compound & symmetry & method & average DOS within approximately ±0.4 eV of the Fermi level [states/eV per atom] \\
\hline
Ti3WSi8 & Amm2, no. 38 & PBE+rVV10L & 0.425 \\
ordered W0.5Mo0.5N & Amm2, no. 38 & LAK & 0.491 \\